First-principles data

Aluminum on the molybdenum site in a sheet of molybdenum ditelluride (1 in 12) was studied in hybrid DFT (HSE06) (remark: doubtful), where its E_vac − E_VBM equals 5.3 eV. A 2D sheet of orthorhombic neptunium triiodide [Cmcm, no. 63] (1 layer) was studied in HISS, where its magnetic moment per atom equals 1.0 Bohr magnetons per atom. Tin on the phosphorus site in tetragonal Cd2GeSiP4 [I-4, no. 82] (1 in 20) was studied in DFT (r2SCAN), where its substitutional energy equals 1.9 eV. Within HSEsol, tetragonal Mg6AgAl [I4/mmm, no. 139] is found to have a calculated band gap of 0.0 eV. Within HISS, a (0 1 0)-oriented monoclinic AgAuS2 surface [C2/m, no. 12] (5.4 Å film) (remark: doubtful: it includes the strain energy of another functional's geometry) is found to have a γ_surf of 1.3 J/m². Within SevenNet-l3i5 (machine-learned potential), monoclinic Cd2Zn3S5 [Cm, no. 8] is found to have a cell volume per atom of 23 Å³ per atom. A (010) film of SrNiF4 (about 7 Å thick (on the ordered crystal's own axes), with Cl for the outermost F) was studied in HSE12s, where its conduction band minimum below the vacuum level equals 2.6 eV. orthorhombic WMo2VSe8 [Pmm2, no. 25] was studied in r²SCAN+rVV10, where its unit-cell edge length a equals 3.307 angstrom, its lattice parameter b equals 12.92 angstrom and its c-axis lattice parameter equals 5.743 angstrom. Within BEEF-vdW, iron on the cobalt site (7-fold site) in tetragonal Ta4Co5Sb5 [I-4, no. 82] (1 in 10) is found to have a total spin magnetic moment of the cell of 1 μB and a maximum local spin moment of 0.934 μB. MoW5Fe2S8 [P1] was studied in MACE-MPA-0 (machine-learned potential), where its vt (polycrystal) equals 2.250 km/s and its Debye temperature (elastic) equals 292.5 K. Within DFT (r2SCAN), a neutral europium monovacancy in cubic EuHg [Pm-3m, no. 221] (32-atom cell, Hg-rich) is found to have a formation energy of 0.8 eV. Within DFT (PBEsol), a (1 0 0)-oriented orthorhombic TiCo surface [Pnma, no. 62] (5.2 Å film) is found to have a density of states within about 0.2 eV of the Fermi energy of 0.832 states/eV per atom. monoclinic PdNb2S4Se2 [C2/m, no. 12] was studied in vdW-DF3-opt2, where its density of states within about 0.2 eV of the Fermi energy equals 0.175 states/eV per atom. A neutral In-on-Au antisite (3-fold site) in Ca3Au4Zn2In2 [P-3m1] (33-atom cell) was studied in DFT (PBEsol), where its mean outward relaxation of the nearest neighbours around the defect equals 0.021 angstrom and its maximum displacement of a host atom from its unrelaxed position equals 0.444 angstrom. A neutral niobium monovacancy in tetragonal NbVFe2 [P4/mmm, no. 123] (32-atom cell) was studied in DFT (r2SCAN) (remark: doubtful), where its mean outward relaxation of the nearest neighbours around the defect equals -0.066 angstrom and its maximum displacement of a host atom from its unrelaxed position equals 0.112 angstrom. Within optB88-vdW, a neutral Zr vacancy in ScHf2ZrN4 [P2/m] (32-atom cell, from the pure elements) (remark: doubtful: it includes the strain energy of another functional's geometry) is found to have a formation energy of 2.8 eV.